amorphous In-Ga mixed oxide with a molar In-to-Ga ratio of 2:1, In atom (neighbours O at 2.10, 2.14, 2.17, 2.19, 2.22 and 2.46 Å; nearest metal In at 3.15 Å; 2.83 Å from the defect) at interstitial H (charge +1; as a hydroxyl; nearest metals Ga at 2.5 Å, Ga at 2.6 Å, In at 2.7 Å, In at 2.8 Å and In at 2.9 Å) by r²SCAN ΔSCF (remark: not checked against measurements; a learned potential made the glass; without the cell's charged background, about 0.2 eV higher per unit of positive charge) => In 3d core-level shift (CLS) from the mean In binding energy in the pristine film 0.35 eV
AlAs coherently grown on (001)-oriented GaAs, As atom (bonded to 2 Al at 2.45 Å and 2 Ga at 2.46 Å; 0.7 Å into the GaAs from the interface) in a stack by r²SCAN ΔSCF on HSE06 geometries (remark: atoms' shifts narrowly missed their lab check; one small model of the interface) => core-level shift (CLS) of As 3d from its mean binding energy at interior sites of the GaAs -0.09 eV
elementary reaction Ta(NH2)Br2* + H* → Ta(NH2)Br* + HBr* on ε-TaN(10-11) with N termination by RPBE//rev-vdW-DF2 (remark: this method puts whole depositions too far uphill) => ΔEr (each adsorbed species calculated separately) 1.97 eV
Gd-doped polar orthorhombic HfO2 (Pca2₁) with Gd on 6.25% of cation sites and charge-compensating vacancies on 1.56% of O sites, (111) thin film under +2% biaxial strain, one quasirandom Hf30Gd2O63 supercell by DFT-r2SCAN (remark: not checked against measurements) => a 5.312 Å, b-axis length 5.095 Å, unit-cell parameter c 5.123 Å
O-vacancy defect near the interface between SiO2 and Si(001), layer: amorphous SiO2, distance from interface 2: 0.6 Å, bonded atoms: 2 Si by DFT-HSE06 (remark: one site in one model; shallow levels aren't counted) => stable charge q for EV ≤ EF ≤ EC of Si 0.00 e
reaction Ru(CH2CHCHCH2)(CO)3(g) + 11 O3(g) → Ru(s) + 4 CO2(g) + 3 CO(g) + 11 O2(g) + 3 H2O(g) by r²SCAN+rVV10//rev-vdW-DF2 (remark: this method missed its lab check, putting depositions too far uphill) => ΔEel for the reaction -40.20 eV, reaction free energy at 200 °C with each gas at 1 bar -46.31 eV, reaction free energy at 300 °C with each gas at 1 bar -47.60 eV, reaction free energy at 400 °C with each gas at 1 bar -48.85 eV
dissociation of adsorbed CO2 into adsorbed CO and O on C-precovered Ir(111) (3.9 C atoms per nm²), surface cell area 1.03 nm² by harmonic transition-state theory on rev-vdW-DF2 (remark: this method missed its lab check on clean surfaces' barriers; the search may have missed a lower arrangement of the layer) => log10 k_fwd (s⁻¹) at 200 °C 0.8, log10 k_fwd (s⁻¹) at 300 °C 2.5, log10 k_fwd (s⁻¹) at 400 °C 3.7, base-10 logarithm of the per-site reverse rate constant in s⁻¹ at 300 °C and unit coverages 2.7, log10 of the reactive sticking probability at 300 °C, assuming no blocking by the layer -9.9
gas-phase reaction Al(CH3CH(CH2)CH3)I2 → AlI2 + CH3CH(CH2)CH3 by a collision-limit estimate on CCSD(T)//PBE0-D3(BJ) with Lindemann falloff (remark: not checked against measurements) => log10 of the upper limit to the rate constant in s⁻¹ at 300 °C in 100 Pa of N2 -9.6
a-InGaZnO (In:Ga:Zn = 3:1:1), In atom (bonded to 5 O; 2.92 Å from the defect) at interstitial H (charge -1; as a hydroxyl; nearest metals In at 2.7 Å, In at 2.8 Å, In at 2.9 Å, In at 3.0 Å and Zn at 3.1 Å) by DFT-r2SCAN (remark: such values missed their lab check, which had only other elements; a learned potential made the glass; metals trap two of the electrons, and in HSE06 such forms are almost never as stable as charge +1; includes a lasting rearrangement of the glass; the sign means little, as η is near 1) => QCC C_Q for In-115 190 MHz, quadrupolar asymmetry parameter ηQ 0.97
cubic Y2O3 (Ia-3), interstitial Ag, in the growth that favours it most, with chemical potentials relative to the elements of 0 eV for Ag by r²SCAN with HSE06 band edges (remark: a lower state may be missing; an unsure finite-size correction; not checked against measurements) => defect formation energy at the valence band maximum (q = +3) -1.02 eV
oxidation of the Si–Si bond in the silicon cluster model SiF3–SiH3 by aqueous peracetic acid, explicit solvation by 3 extra waters, 1 molar etchant, oxidation in more than one elementary step by ωB97M-V/SMD//B3LYP-D4 (remark: this method missed its lab check) => in vacuo electronic energy contribution to the free energy of activation at 25 °C 11.8 kJ mol⁻¹, solvation contribution to the Gibbs free energy of activation (implicit solvent, 25 °C) -16.9 kJ mol⁻¹, zero-point component ΔE_ZPE of the Gibbs activation energy at 25 °C 3.1 kJ mol⁻¹, ΔH_therm contribution to ΔG‡(25 °C) -0.8 kJ mol⁻¹, entropy term (-TΔS) of the free energy barrier at 25 °C 55.2 kJ mol⁻¹
triniobium aluminide (Nb3Al) (Pm-3n, cubic), off-center O on Nb's site by LAK + defect scattering theory (remark: not checked against measurements; the lattice has imaginary phonons in one or more functionals; may not be converged with the cell's size; may depend on the cell's size) => specific residual resistivity (dilute limit) 56.3 μΩ cm per at.%